Calculations on AgCu₂Al (P3m1) (at 2.5 GPa) with PBEsol (remark: doubtful) yield a mean density of states in a window of roughly ±0.4 eV centred on EF of 0.259 states/eV per atom.
With PBEsol, we obtain for B2 AuZn (at 15 GPa) a mean density of states in a window of roughly ±0.2 eV centred on EF of 0.221 states/eV per atom, an average vF of 15.42 10⁵ m/s and a m.p. of 1308 K. Experiment gives AuZn (Pm-3m) at ambient pressure a melting point of 760 °C.
With PBEsol, we obtain for PtHf4C4Sn (P3m1) a formation energy from the elements of -0.1 eV atom⁻¹.
With SCAN, we obtain for a two-dimensional structure of ordered MoS₁.₅Se₀.₅ (+1.5% uniaxial strain along a shortest lattice vector, other dimensions held) a mh* (harmonic average over directions) of 2.418 m0.
Calculations on GeSi₄C₄Sn (Imm2) with PET-OMat-S (machine-learned potential) yield a Voigt–Reuss–Hill shear modulus of 91.19 GPa and an E_Hill of 226.7 GPa.
Calculations on monoclinic titanium(II) oxide (C2/m) (-3% biaxial strain in the (001) plane) with PBE yield a first-shell O bond distance (max.) of 2.159 Å and a lattice strain Δd/d0 of the (001) planes of 2.376 %.
Calculations on SnSi₃C₂Ge₂ (P3m1) with PBE yield a mean atomic volume of 16 Å3/atom.
With PBEsol, we obtain for Al₅GaN₆ (P31m) an electron effective mass m* of 0.29 m0.